DD-r²SCAN predicts that a vacancy of Hf in HfZrO4 [Pc] (net spin 0 μB at charge -2 and 1 μB at charge -3, in a metastable form at charge -3) (remark: one charge is never the lowest (negative U)) has a mass-weighted displacement ΔQ between the charge states (-2/-3) of 5.52 amu^½ Å and a largest displacement of an atom between the charge states (-2/-3) of 1.05 Å.

DD-r²SCAN predicts that the B_C-As_Si complex in 4H-SiC (on the quasi-cubic site of C and the quasi-cubic site of Si, net spin 1 μB at charge +1 and 0 μB at charge 0) has a mass-weighted displacement ΔQ between the charge states (+1/0) of 0.78 amu^½ Å and a largest displacement of an atom between the charge states (+1/0) of 0.06 Å.